Task: estimate the r²SCAN with the RPA's correction result for a neutral Nb vacancy in NbRuB2 in Pnma.
Answer: RPA-corrected niobium vacancy formation energy 3.31 eV